boron nitride (#187), substitutional Si impurity at the B site (site 1 of 2), sublattice concentration 1/18 by r2SCAN+rVV10 → unit cell dimension a 2.519 Å, lattice parameter c 6.787 Å, average distance from the dopant site to its 3 nearest neighbors 1.689 Å, ΔV/V (per-atom volumes) 6.551 %